Formula, Symmetry, Theory, γ_surf [J/m²]
GaAlAsP (112̄0) surface, "R3m, no. 160", r2SCAN+rVV10, 0.99
K₂ZnSnTe₄ (100) surface, "I4̄2m, no. 121", DFT (r2SCAN), 0.21
In₅SnSb₃Te (130) surface, "C222₁, no. 20", r2SCAN+rVV10, 0.56
RhZn₈Si₇Sb₁₆ (105) surface, "I4̄, no. 82", DFT (r2SCAN), 0.63